According to r²SCAN+rVV10//rev-vdW-DF2, the Si-terminated HfSi(210) slab (bulk axes b < c < a) with adsorbed cyclic C(CH3)CH2CH2CHCH (remark: the same calculation in rev-vdW-DF2 missed its lab check) has a formation energy (against CH4(g) and H2(g)) of 5.70 eV.
According to ωB97X-D3(BJ), gaseous ReO(OMe)⁻ (doublet, anion of: methoxooxorhenium) has a Hirshfeld charge on the Re atom of -0.26 e, a Hirshfeld charge on the lone O on the central Re of -0.45 e, a Hirshfeld charge on the methoxo ligand of -0.29 e, a Hirshfeld spin population on the Re atom of 1.04, a Hirshfeld spin population on the lone O on the central Re of -0.04 and a Hirshfeld spin population on the methoxo ligand of -0.01.
According to HSE06 on r²SCAN geometries, the single Shockley stacking fault (1SSF) (3,1) on the (0001) plane of silicon carbide (P63mc) (4H polytype, Zhdanov symbol read in the direction of the Si-terminated face) has a step in an electron's potential energy across the fault (going towards the cation face) of -0.002 eV.
At the GGA-PBEsol level, wurtzite ZnO with Se on 2.08% of the anion sites (stress-free, Zn48O47Se cell) (remark: not checked against measurements; the gap is narrow, which makes responses unsure) shows a static permittivity perpendicular to c (at fixed strain) of 10.26 and a static permittivity along c (at fixed strain) of 11.15.
According to r²SCAN+rVV10//rev-vdW-DF2, atomic Br adlayer on Mo(111) (A = 1.2 nm²) has a mean formation energy per adsorbate (0.8 per nm², against Br2(g)) of -3.14 eV, a mean formation energy per adsorbate (5.0 per nm², against Br2(g)) of -3.26 eV, a mean formation energy per adsorbate (5.8 per nm², against Br2(g)) of -3.27 eV, a mean formation energy per adsorbate (6.7 per nm², against Br2(g)) of -3.15 eV, a mean formation energy per adsorbate (7.5 per nm², against Br2(g)) of -2.99 eV and a mean formation energy per adsorbate (9.2 per nm², against Br2(g)) of -2.57 eV.
According to dielectric-dependent range-separated hybrid r²SCAN, substitutional Ge on the Mo site in freestanding 2H-MoTe2 monolayer (remark: such values missed their lab check) has a transition level above valence band (+1/0) of 0.35 eV, a transition level below conduction band (+1/0) of 1.56 eV, a transition level relative to the vacuum level (+1/0) of -5.05 eV, a transition level above valence band (0/-1) of 1.05 eV, a transition level below conduction band (0/-1) of 0.86 eV and a transition level relative to the vacuum level (0/-1) of -4.35 eV.
According to rev-vdW-DF2, tBuOH adsorbed on bare Co(0001) (molecular adsorbate, areal density 1.19 nm⁻²) (remark: the same calculation in r2SCAN+rVV10 missed its lab check) has an adsorption energy (negative if bound) of -0.70 eV.
According to r²SCAN + Boltzmann transport, RuAl(110) (CsCl structure type) with a single S atom adsorbed per surface supercell (in-plane cell area 101 Å²) (remark: this method missed its lab check on pure metals) has a diffuseness 1 - p of electron scattering (share of drift momentum lost, 0 if specular) of 0.603, an added resistivity times thickness per surface of a thick film (averaged over current directions) of 6.57 μΩ cm nm, an added resistivity times thickness per surface of a thick film (current along [001]) of 2.57 μΩ cm nm, an added resistivity times thickness per surface of a thick film (current along [1-10]) of 10.57 μΩ cm nm, a diffuse-scattering cross-section per defect of 19.2 Å² and a rise in resistivity times thickness over the clean surface's, scaled to one defect per nm² of 2.10 μΩ cm nm.